First-principles data

r2SCAN+rVV10 gives FeSc2RuTe6 (R-3) a ρ of 6.56 g/cm^3, an energy above the lowest-energy combination of other phases of 180 meV atom⁻¹, an atomisation energy per atom of 4.19 eV/atom and a density of states at the Fermi level of 0.46 per eV per atom.
r²SCAN gives TiAg7 (Fm-3m, cubic) (remark: the magnetic order is undecided) a largest site-resolved magnetic moment of 1.59 Bohr magnetons, a saturation magnetization of 0.00 T, an abs(P(EF)) of 0.00 % and a min(E_non-FM) − EFM of 0.0 meV per magnetic atom.
r2SCAN+rVV10 gives NiSn2Te3 (P63/mmc, hexagonal) a total magnetic moment per atom of 0.00 μB per atom.
r²SCAN gives the (170) surface of Be4Ga2Ge3SiN10 (C2) (remark: may be polar) a surface energy of 3.19 J m⁻².
r2SCAN+U predicts that BaMnTaO5 (P-1) has a total magnetic moment per atom of 0.00 μB per atom.
r²SCAN predicts that HfNb2O5 (P-1, triclinic) has a cell volume per atom of 13.9 Å³/atom.
PBEsol gives Co4Pd6Pt4Be (I4/mmm, tetragonal) a calculated band gap of 0.00 eV.
r2SCAN+U predicts that Co3ZrO5 (Cm, monoclinic) has a largest site-resolved magnetic moment of 2.57 Bohr magnetons, a saturation magnetization of 0.00 T and a min(E_non-FM) − EFM of -43 meV per magnetic atom.
G0W0 with the Bethe-Salpeter equation (from r2SCAN) gives Mg2AlNbO6 (Pna21, orthorhombic) a calculated Eg^opt (G0W0+BSE) of 4.84 eV, a lowest zero-momentum exciton energy EX (G0W0/BSE) of 4.84 eV and a calculated Eb of the optical-gap exciton of 1.64 eV.
r2SCAN+rVV10 predicts that Cr3TeSe2 (P63/mmc, hexagonal) has a total magnetic moment per atom of 2.00 μB per atom.
r2SCAN+rVV10 predicts that NiHf2GeTe5 (R3m, rhombohedral) has an E_form of -0.56 eV/atom.
r2SCAN+rVV10 predicts that SrInRuO5 (P212121) has a largest site-resolved magnetic moment of 1.42 Bohr magnetons, a saturation magnetization of 0.00 T and a min(E_non-FM) − EFM of -43 meV per magnetic atom.